Calculated properties

At the PET-OMat-S (machine-learned potential) level, the point defect Fe_{Ni}⁰ in L12 Fe3Ni (Pm-3m) (32-atom supercell, Ni-rich conditions) shows an E_f of 0.36 eV. According to GGA-PBEsol, Y2Cr2CSi2 (C2/m) has a cell volume per atom of 15.5 Å^3/atom. According to r²SCAN, WPt3 (P63/mmc) has a theoretical E_gap of 0.00 eV. At the PET-OMat-S (machine-learned potential) level, the point defect Mg_{Au}⁰ (next to 3 In and 6 Mg) in MgAuIn (P-62m) (27-atom cell, chemical potentials of the pure elements) shows an E_f of 1.02 eV. At the GGA-PBEsol level, the point defect Zr_{Sc} in Ca2ScPd3As4 (P-4m2) (1 out of 4) shows an electronic DOS in a window of about ±0.4 eV centered on the Fermi energy of 0.364 states/eV per atom. According to optB86b-vdW, a sheet of Sb2SSeTe (remark: doubtful) has a conduction band minimum below the vacuum level of 5.11 eV. According to r²SCAN, the (001) Ca3MgIn surface (Cmcm) (film 8.2 angstroms in thickness) has an electronic DOS in a window of about ±0.2 eV centered on the Fermi energy of 0.715 states/eV per atom. According to r2SCAN+SOC, Ca10InHg5 (Cm) (middle impurity pair) (remark: doubtful: it includes the strain energy of another functional's geometry) has a binding energy Eb of the defect pair (negative for attraction) of -0.015 eV. At the LDA level, the (100) CsCuF3 surface (P4/mbm) (film 6.4 angstroms in thickness) (remark: doubtful) shows an electron work function of 5.87 eV. According to LDA, a neutral Sn-on-Se antisite in AgSn2TeSe3 (R-3m) (28-atom cell, from the pure elements) (remark: doubtful: it includes the strain energy of another functional's geometry) has an E_f of 0.92 eV. According to HSE, vacancy-ordered double perovskite rubidium hexachlorozirconate has a theoretical E_gap of 5.00 eV. At the r²SCAN level, the (010) surface of HgZnS2 (Pmn21) (8.0 Å film) shows a theoretical minimum direct energy gap of 1.702 eV. At the HSE level, SrMnSi (P4/nmm) shows a magnetic moment of 1.12 Bohr magnetons per atom. At the LDA level, the point defect N_{O} in Ba2CdPoO6 (Fm-3m) (1 out of 24) shows a total magnetic moment per cell of 1.074 Bohr magnetons and a largest atomic spin magnetic moment of 0.556 Bohr magnetons. At the MACE-MPA-0 (machine-learned potential) level, a neutral vanadium antisite on the titanium site in TiV5Sb2 (P-4m2) (32-atom cell, chemical potentials of the pure elements) shows an E_f of 0.36 eV. According to optB88-vdW, LaIr3Ni2 (P6/mmm) has an electronic DOS in a window of about ±0.4 eV centered on the Fermi energy of 0.940 states/eV per atom. According to HSE12s, the (10-10) BaGdO3 surface (R-3c) (film 7.1 angstroms in thickness) has a largest atomic spin magnetic moment of 6.921 Bohr magnetons. At the HSE level, the (110) YCuSi3 surface (P2/m) (film 8.4 angstroms in thickness) shows a theoretical E_gap of 0.00 eV. According to PET-OMat-S (machine-learned potential), CuIrS2 (P21/m) has a minimum optical phonon frequency ω_min at the Γ point (imaginary modes negative) of 25.67 1/cm. At the rVV10 level, the point defect F_{O} in MoOBr4 (I4) (1 out of 5) shows a substitution energy of -0.50 eV. At the HSE level, the (110) surface of CaScZnGa (F-43m) (4.9 Å film) shows a theoretical E_gap of 0.00 eV. According to GGA-PBEsol, the point defect Pt_{Cu} in MgTiCu4In2 (P4/mmm) (1 out of 16) has an electronic DOS in a window of about ±0.4 eV centered on the Fermi energy of 0.355 states/eV per atom. At the PET-OMat-S (machine-learned potential) level, the (11-20) surface of Sc4NiCu2Ga (R-3m) (4.5 Å film) shows a surface energy per unit area of 1.11 J/m2. At the PET-OMat-S (machine-learned potential) level, the point defect Fe_{Cu} in Mg6Pd2Cu (P-3m1) (1 out of 4) shows a substitution energy of 1.23 eV. According to r²SCAN, the (100) BaLaNO surface (Pca21) (film 7.4 angstroms in thickness) has a surface energy per unit area of 0.64 J/m2. At the PET-OMat-S (machine-learned potential) level, Rb4Mg4BiAs3 (I4mm) shows a S-wave velocity of the polycrystalline material of 1.872 km/s and an elastic-constant Debye temperature TD of 194.9 K. According to r²SCAN, Na2SnBr4 (Cmmm) has a theoretical largest spacing between adjacent energy levels near the Fermi level of 2.958 eV and a theoretical HOMO-LUMO energy gap ΔEHL of 2.958 eV. According to v2-sregTM, SrHg3 (P63/mmc) has a theoretical E_gap of 0.00 eV. According to r²SCAN, Mg3ZnLa4Sn4 (C2/m) has a cell volume per atom of 28.4 Å^3/atom. At the PET-OMat-S (machine-learned potential) level, the point defect Sb_{As}⁰ (site 5 of 6) in Ga7As6Sb (Cm) (42-atom cell, chemical potentials of the pure elements) shows an E_f of 0.51 eV. According to HISS+SOC, the (11-20) In3Ga2P2Sb3 surface (R3m) (film 8.6 angstroms in thickness) has a theoretical E_gap of 1.52 eV. At the GGA-PBEsol level, TiPd8 (I4/mmm) shows an electronic DOS in a window of about ±0.4 eV centered on the Fermi energy of 0.901 states/eV per atom.